Computed values

SrIn2N2 (P63/mmc), (11-20) surface, 7.0 Å film / BEEF-vdW (remark: doubtful: it includes the strain energy of another functional's geometry) / γ_surf 1.0 J/m²
Pd₂AuAgSn₄(10-10) slab (No. 164), film thickness 10.8 Å / PBEsol / γ_surf 0.9 J/m²
Fe₅Ga(100) slab (No. 65), film thickness 3.9 Å / MACE-MPA-0 (machine-learned potential) / γ_surf 2.0 J/m²
CdIn₄P₄Se(11-20) slab (No. 160), film thickness 8.4 Å / mBEEF (remark: doubtful: it includes the strain energy of another functional's geometry) / γ_surf 0.6 J/m²